Computed values

## RuCu5 (R32)
r2SCAN+SOC results
theoretical band gap: 0.00 eV